DFT results

At the DFT-r2SCAN level, an In atom (bonded to 5 O; to 6 O without the defect; 2.01 Å from the defect) at an O vacancy (charge 0; the missing O was bonded to 3 In; nearest metals In at 1.7 Å, In at 1.9 Å, In at 2.0 Å, Zn at 3.1 Å and Zn at 3.4 Å) in reduced-density amorphous InGaZnO4 (ρ = 4.75 g cm⁻³) (remark: not checked against measurements; a learned potential made the glass; with the core hole its sign may differ) shows an In 1s BE shift (initial state only) vs. mean In BE of the defect-free film of 0.46 eV and an initial-state ΔBE(In 1s) vs. the same atom without the defect of 0.57 eV.